InPd$_6$YGd in P3m1, #156 / DFT (r2SCAN) / mixing energy relative to Gd$_2$Pd$_6$In and Y$_2$Pd$_6$In in the P$\bar{3}$m1 structure: 0.013 meV/atom / Poisson's ratio from the Hill-averaged bulk and shear moduli: 0.413 / isotropic aggregate V$_P$: 3.910 km s⁻¹ / S-wave velocity of the polycrystalline material: 1.507 km s⁻¹ / Θ$_D$ (elastic): 191.1 K